## K2HgO2 (I4/mmm, No. 139)
GLLB-SC results
calculated band gap: 4.85 eV

## Cu3Ni2 (P4/mmm, No. 123)
DFT (PBE) results
volume: 11.5 Å³ per atom

## AlCNi3 (Pm-3m, No. 221), uniaxial [110] strain of +3%
rev-vdW-DF2 results
density of states within about 0.2 eV of the Fermi level: 0.419 states/eV per atom

## Hf5ZrN6 (P2/m, No. 10), under uniaxial strain of +1% in the [010] direction, other dimensions fixed
DFT (PBEsol) results
calculated band gap: 0.00 eV